RPBE run on a single W adatom on W(110) with Au in a quarter of its top layer (remark: not checked against measurements; the added element's arrangement is assumed) finished: ΔE_hop, easy direction = 1.586 eV
PBEsol run on lone Na ad-atom on Ir(100) (remark: the same calculation in r2SCAN+rVV10 missed its lab check on barriers) finished: ΔE_hop, easy direction = 0.136 eV
HSE06//r2SCAN+rVV10 run on single Si adatom on diamond(111) passivated by one H per top-layer C atom (remark: the same calculation in r2SCAN+rVV10 missed its lab check on barriers) finished: ΔE_hop, easy direction = 0.065 eV
r2SCAN+rVV10 run on one Nb atom adsorbed on a monolayer of h-BN (remark: this method missed its lab check on barriers; the search for paths was incomplete) finished: ΔE_hop, easy direction = 0.360 eV